Simulation summary

RPA+rSE@PBEsol//r2SCAN+rVV10 run on SiMe3(OMe) adsorbed on Si(100)-(2×1), with one OH and one H on each dimer, and every OH on the same side of the row, not dissociated, surface concentration 0.85E14 cm-2 (remark: not checked against measurements) finished: adsorption energy (negative if bound) = -0.71 eV
r2SCAN+rVV10 run on C2H2 on fluorinated α-Al2O3(0001) with 15.3 bridging F/nm², not dissociated, surface concentration 0.73E14 cm-2 finished: slab deformation energy = 0.00 eV, ΔE_def of the adsorbate = 0.00 eV, adsorbate-surface interaction energy E_int at the adsorbed geometry = -0.15 eV, nonlocal dispersion contribution to the adsorption energy = -0.10 eV, ΔZPE of adsorption = 0.01 eV, top harmonic vibrational wavenumber of the adsorbate = 3511 1/cm
r2SCAN+rVV10//rev-vdW-DF2 run on CH3Cl adsorbed on Si-terminated TiSi2(111) (Strukturbericht C54) (remark: the same calculation in rev-vdW-DF2 missed its lab check) finished: adsorption energy E_ads (negative = bound) = -0.34 eV, formation energy relative to CH4(g), HCl(g) and H2(g) = 0.60 eV
r2SCAN+rVV10 run on clean Ru(0001), inhibitor layer of diethyl sulfide (bound by Et2S → C2H5S* + C2H5*), 1.57 nm² supercell (remark: this method missed its lab check on layers' densities and losses; this form may be reached only by further steps) finished: incremental reaction energy per molecule from 0 to 0.6 molecules per nm² = -3.37 eV, incremental reaction energy per molecule from 0.6 to 1.3 molecules per nm² = -3.11 eV, incremental reaction energy per molecule from 1.3 to 1.9 molecules per nm² = -3.01 eV, incremental reaction energy per molecule from 1.9 to 2.5 molecules per nm² = -2.55 eV, incremental reaction energy per molecule from 2.5 to 3.2 molecules per nm² = -1.27 eV
r2SCAN on r2SCAN+rVV10 geometries run on surface-hydroxylated m-HfO2(-111) (2.3 OH_t and 2.3 OH_br per nm²), surface O atom (bonded to Hf, and to Mo of the adsorbate; accepting an H bond from O; 0.1 Å above the adsorbate-free surface's top heavy atom) beside the adsorbed product of the step O-MoO2Cl* + H2O → O-MoO2(OH)* + HCl (earlier: MoO2Cl2 binds at O-H and loses Cl as HCl), coverage = 0.76/nm2 (remark: the product may have lower forms) finished: Q_Bader of O (ground state) = -1.05 e, final-state partial charge on O from Bader analysis, including the charge of the core hole = -0.68 e
PBEsol + transition-state theory with r2SCAN vibrations run on surface Si vacancy on Si/Ta-terminated Ta2Si(110) (CuAl2 structure), most stable termination, unreconstructed (remark: the same calculation in r2SCAN missed its lab check on pure metals' adatoms; its lowest form is Ta vacancy plus Ta on Si's site; this ideal face wouldn't be stable in equilibrium) finished: log10 of the defect diffusion coefficient along [001] in cm²/s at 300 °C = -9.8, log10 [δ_sD_s (cm³/s)] along [001], 100 °C, stoichiometric compound = -38.8, log10 [δ_sD_s (cm³/s)] along [001], 300 °C, stoichiometric compound = -28.7, log10 [δ_sD_s (cm³/s)] along [001], 400 °C, stoichiometric compound = -25.9
harmonic transition-state theory on rev-vdW-DF2 run on surface reaction CH2OH* → CH2* + OH* on the N termination of ε-phase TaN(10-11) (remark: this method missed its lab check on barriers) finished: decadic logarithm of the forward rate coefficient in s⁻¹ at 200 °C = 9.4, decadic logarithm of the forward rate coefficient in s⁻¹ at 300 °C = 10.0, decadic logarithm of the forward rate coefficient in s⁻¹ at 400 °C = 10.5, log10 k_b (s⁻¹ per site, unit coverages) at 300 °C = -9.5
ωB97M-V//ωB97X-D3(BJ) run on H⁻ production by DEA to gas-phase RhH(PF3) with Rh(PF3) as the neutral fragment (remark: not checked against measurements) finished: thermochemical threshold E_th(0 K) = 1.87 eV
r2SCAN run on Heusler Cu2HfAl (remark: not checked against measurements) finished: fraction of the Fermi surface area on open sheets = 100 %
r2SCAN with spin–orbit coupling + Boltzmann transport with a constant mean free path run on Sc5Pt9Si7 (space group P-6), r2SCAN structure (remark: the same calculation in r2SCAN missed its lab check; so anisotropic that a polycrystal's value can lie far from the mean) finished: ordinary low-field Hall coefficient R_H for B ∥ a at 295 K (negative for electrons) = 29.8 ×10⁻¹⁰ m³/C, initial slope dρ_H/dB of the ordinary Hall resistivity at 295 K for B ∥ c (negative if electron-like) = -25.5 ×10⁻¹⁰ m³/C, ordinary Hall coefficient R_0 in the weak-field limit at 295 K, averaged over directions (negative for electron-like carriers) = 11.4 ×10⁻¹⁰ m³/C
PBE0-D3(BJ)/SMD//B3LYP-D4 run on HF2⁻-induced splitting of GeH2(SiH3)-OH (SiGe model cluster) at its Ge–O bond under aqueous conditions, associative attack at 1 molar etchant, with 3 more water molecules included explicitly (remark: this method missed its lab check; the change with temperature is unreliable) finished: log10 of the Eyring rate constant per bond (s⁻¹) at 80 °C and 1 M etchant = 4.0
r2SCAN+rVV10 run on Si substituting for Al at the coincidence interface of NiAl(110) with two sheets of graphene, 1 solute atom/1.04 nm², supercell matching 9:20 surface cells, rotation θ = 30°, ε(graphene) = 0.8%, -1.2% (remark: the same calculation in r2SCAN missed its lab check; an idealized interface, with no sites tried inside the graphene) finished: ΔW_sep per solute atom (Rice-Wang), solute on the NiAl fracture surface, negative for embrittlement = 0.03 eV, areal change in work of separation caused by the solute (negative if embrittling), solute on the NiAl fracture surface = 0.00 J m-2
r2SCAN+rVV10 on rescaled rev-vdW-DF2 geometries run on Zn in place of one Mo atom 2.3 Å below the stepped Mo(321) surface (remark: the same calculation in rev-vdW-DF2 missed its lab check on pure metals) finished: energy to replace one molybdenum atom with zinc using the elemental solids as reservoirs = 0.67 eV, ΔE_seg (this site minus the equivalent site at 4.0 Å depth) = 0.13 eV
r2SCAN run on O diffusion along the Σ5(310)[001] STGB in fcc Cu (remark: this method missed its lab check) finished: ΔE_sub of O relative to the most stable O state there = 0.21 eV, ΔE(O_i) relative to the most stable O state there = 0.00 eV
optB88-vdW//rev-vdW-DF2 run on CH3CH2CH2CH adsorbed on Al-terminated θ-CuAl2(001) (remark: the same calculation in rev-vdW-DF2 missed its lab check) finished: ΔE_f [CH4(g)/H2(g) reference] = 2.02 eV
r2SCAN run on silicon carbodiimide nitride (space group Aea2), Sb_Si (remark: this charge state isn't settled) finished: nearest-neighbor Sb-N distance (charge state -3) = 2.04 Å, off-centre displacement of the Sb atom at charge -3 = 0.93 Å
ωB97M-V//ωB97X-D3(BJ) run on reaction SnCl2Br2⁺(g) → SnClBr2⁺(g) + Cl(g) (remark: not checked against measurements) finished: energy of dissociation at 0 K = 1.38 eV
harmonic transition-state theory on rev-vdW-DF2 run on SiH2* → SiH* + H* on Rh(111) (remark: this method missed its lab check on barriers; further bonds break past the saddle) finished: log10 k_b (s⁻¹ per site, unit coverages) at 300 °C = 9.4
RPBE//rev-vdW-DF2 run on Ni(iPr-dad)2 adsorbed on Si-terminated NiSi2(111), iPr-dad: 1,4-diisopropyl-1,4-diazabutadiene (remark: the same calculation in rev-vdW-DF2 missed its lab check) finished: adsorption energy E_ads (negative = bound) = 0.45 eV, reaction energy to form it from solid nickel and gaseous CH4, NH3 and H2 = 19.95 eV
optB88-vdW//rev-vdW-DF2 run on the reaction Ir(Me-amd)(CO)2* + O* → Ir(Me-amd)(CO)* + CO2* on Ir(111), Me-amd: N,N'-dimethylacetamidinate (remark: the same calculation in rev-vdW-DF2 missed its lab check) finished: activation energy relative to the separately adsorbed reactants = 1.44 eV
PBEsol on r2SCAN geometries run on indium phosphide (space group F-43m), coherent twin boundary with (111) as the twin plane, rotation twin, 3% tensile strain normal to the plane, including the work done against that constant stress finished: −eΔφ across the fault, going toward the cation face (φ = electrostatic potential) = 0.008 eV
PBEsol run on Ti substituting for Ni at the Σ5 (310)[001] symmetric tilt grain boundary in CsCl-type NiAl, one solute atom per 0.78 nm² (remark: not checked against measurements) finished: Rice-Wang strengthening energy per solute atom (positive = strengthening, negative = embrittling), solute left at its as-cleaved site = 0.36 eV
scalar-relativistic Hartree-Fock run on free pair of neutral beryllium and yttrium atoms, lowest-energy state found, zero impact parameter, as a function of c.m. collision energy (remark: not checked against measurements) finished: internuclear separation at closest approach for E = 1 eV = 2.061 Å, internuclear separation at closest approach for E = 3 eV = 1.789 Å, internuclear separation at closest approach for E = 10 eV = 1.385 Å, internuclear separation at closest approach for E = 30 eV = 1.078 Å, internuclear separation at closest approach for E = 100 eV = 0.787 Å, internuclear separation at closest approach for E = 300 eV = 0.545 Å
ωB97M-V/C-PCM//B3LYP-D4 run on reaction H2SO4 + SiF(OH)2(OSiH3) → SiF(OH)2(OS(O)2(OH)) + SiH3(OH) in aqueous solution, in pure water, 1 M undissociated molecules, continuum solvation only (remark: checked against only a few measurements) finished: ΔG_rxn at 25 °C = 29.9 kJ mol⁻¹